Calculated properties

Q: What does PET-OMat-S+D3(BJ) (machine-learned potential) give for the (10-10) surface of SrThCl6 (space group R-3) (5.9 Å film)?
A: The E_surf is 0.17 J m⁻².

Task: estimate the MACE-MPA-0 (machine-learned potential) result for the (100) surface of FeAsO4 (space group Pmn21) (5.8 Å film) (remark: not the ground state).
Answer: E_surf 0.45 J m⁻²

Task: estimate the DFT (LDA) result for the (010) surface of Y2Ni3B6 (space group Cmmm) (4.3 Å film) (remark: doubtful: it includes the strain energy of another functional's geometry).
Answer: E_surf 3.09 J m⁻²

Task: estimate the DFT-HSE06 result for the Y4CoPd(001) surface (space group C2/c, no. 15) (5.1 Å thick film) (remark: doubtful: it includes the strain energy of another functional's geometry).
Answer: E_surf 0.94 J m⁻²

Task: estimate the DFT-PBEsol result for the TiTa2Ge6(001) surface (space group C222, no. 21) (20.2 Å thick film).
Answer: E_surf 2.15 J m⁻²

Q: What does PET-OMat-S (machine-learned potential) give for the V7Cr(100) surface (space group I4/mmm, no. 139) (6.2 Å thick film)?
A: The E_surf is 2.50 J m⁻².

Task: estimate the r2SCAN+SOC result for the Ni4Au2Si7(001) surface (space group C2/m, no. 12) (7.5 Å thick film) (remark: doubtful: it includes the strain energy of another functional's geometry).
Answer: E_surf 1.95 J m⁻²

Q: What does DFT-HSE06 give for the (110) surface of Ti2Pd3 (space group Cmcm) (17.8 Å film) (remark: doubtful: it includes the strain energy of another functional's geometry)?
A: The E_surf is 1.84 J m⁻².

Q: What does MACE-MPA-0 (machine-learned potential) give for the (11-20) surface of MgCuAs (space group P3m1) (8.2 Å film)?
A: The E_surf is 0.68 J m⁻².

Task: estimate the EAM (force field) result for the (001) surface of Co5Pt2 (space group C2/m) (11.4 Å film).
Answer: E_surf 2.67 J m⁻²

Task: estimate the DFT-HSE06 result for the (001) surface of Mo3IrPt2 (space group P2/m) (13.3 Å film) (remark: doubtful: it includes the strain energy of another functional's geometry).
Answer: E_surf 2.61 J m⁻²

Task: estimate the PET-OMat-S (machine-learned potential) result for the SnGe4Te5(010) surface (space group Cm, no. 8) (4.2 Å thick film).
Answer: E_surf 0.18 J m⁻²